compound  space group  case  functional  result  measured
SiTe2  I-42d, No. 122  -  r2SCAN  crystallographic density Dx 4.53 g/cm³; decomposition energy (negative if stable) 7 meV atom⁻¹; energy of cohesion 3.17 eV atom⁻¹  SiTe2 (CdI2 type, P-3m1): density = 4.39 g/cm³ (pycnometry)
Mg2Rh3Si  R-3m, No. 166  -  r2SCAN  crystallographic density Dx 7.00 g/cm³; decomposition energy (negative if stable) 166 meV atom⁻¹; energy of cohesion 4.67 eV atom⁻¹; density of states at the Fermi level 0.60 per eV per atom  -
LiNO3  R-3c, No. 167  -  r2SCAN  crystallographic density Dx 2.42 g/cm³; decomposition energy (negative if stable) -271 meV atom⁻¹; energy of cohesion 3.98 eV atom⁻¹  density = 2.38 g/cm³ (hexagonal)
ZrSnO4  Cmmm  -  r2SCAN  crystallographic density Dx 6.06 g/cm³; energy of cohesion 6.15 eV atom⁻¹  -
CoTi4V3  Im-3m, No. 229  -  r2SCAN  crystallographic density Dx 5.49 g/cm³; decomposition energy (negative if stable) 13 meV atom⁻¹; energy of cohesion 4.78 eV atom⁻¹; density of states at the Fermi level 1.18 per eV per atom  -
Rb8In27Sb19  P-4  -  r2SCAN+rVV10  crystallographic density Dx 5.56 g/cm³; decomposition energy (negative if stable) 6 meV atom⁻¹; energy of cohesion 2.75 eV atom⁻¹  -
B6OsReRu  Pmn21, No. 31  -  r2SCAN  crystallographic density Dx 11.02 g/cm³; decomposition energy (negative if stable) 35 meV atom⁻¹; energy of cohesion 6.89 eV atom⁻¹; density of states at the Fermi level 0.17 per eV per atom  -
ScTeSe  C2/m  -  r2SCAN  crystallographic density Dx 5.29 g/cm³; energy of cohesion 4.32 eV atom⁻¹  -
BaZn2Ga2  I4/mmm  no spin  r2SCAN  crystallographic density Dx 6.19 g/cm³; energy of cohesion 2.52 eV atom⁻¹; density of states at the Fermi level 0.389 per eV per atom  -
Cs3MnO3  P21/c  -  r2SCAN+U  crystallographic density Dx 5.03 g/cm³; decomposition energy (negative if stable) -36 meV atom⁻¹  -
Ba2Re6S11  R-3c  -  r2SCAN  crystallographic density Dx 7.31 g/cm³; decomposition energy (negative if stable) -73 meV atom⁻¹; energy of cohesion 5.30 eV atom⁻¹  -
Na6Ni3Si46  Pm-3, No. 200  -  HSE06  crystallographic density Dx 2.50 g/cm³; decomposition energy (negative if stable) 59 meV atom⁻¹  -